Computed values

| Formula | Symmetry | System | Method | Result |
|---|---|---|---|---|
| C6FI2N3O6 | C2 | at 0.5 GPa | rVV10 | volume per atom 15.3 Å³/atom |
| tetragonal Hf-Zr-Ag compound HfZr2Ag | No. 123 | - | OFR2 | volume per atom 20.9 Å³/atom |
| trigonal H2Ca2O3 | No. 164 | -0.8% uniaxial strain along [11-20] | rev-vdW-DF2 | electron band mass 0.52 m_e |
| cubic strontium mercury germanide Sr2HgGe | No. 221 | - | PET-OMAD-S (machine-learned potential) | volume per atom 28.6 Å³/atom |
| monoclinic CI4 | No. 15 | at 8 GPa | rVV10 | volume per atom 27.3 Å³/atom |
| LiBa2PtO6 | P4/mmm | P4/mmm order with 33% unlike pairs | PBEsol | volume per atom 13.0 Å³/atom |
| TeSe3O8 | Pm | +2% uniaxial strain along [010] | r2SCAN+rVV10 | median optical transition energy 7.017 eV |
| rhombohedral barium lead fluoride BaPbF6 | No. 148 | - | PET-MAD-S 1.6+D3(BJ) (machine-learned potential) | bulk modulus K 45 GPa |